First-principles data

Formula & Space group & Method & Result \\
\hline
monoclinic NiP₂ & - & DFT (r2SCAN) & ⟨q_Bader⟩(Ni) 0.19 e; ⟨q_Bader⟩(P) -0.09 e \\
Hf2TiZn6 & P6/mmm & DFT (r2SCAN) & volume 16.0 Å³/atom \\
trigonal SrRhRuO₆ & P312, No. 149 & r2SCAN shifted to the HSE06 gap & RI (long-wavelength limit) 3.26; optical permittivity ε_opt 10.6; refractive index at 589 nm 2.18; optical anisotropy Δn in the long-wavelength limit 1.209; birefringence at a wavelength of 589 nm 2.080; direct absorption onset at α = 1 μm⁻¹ 1.29 eV \\
hexagonal Zr₅Sb₃P & P6₃/mcm, No. 193 & DFT (r2SCAN) & ⟨q_Bader⟩(Zr) 1.26 e; ⟨q_Bader⟩(Sb) -1.56 e; ⟨q_Bader⟩(P) -1.62 e \\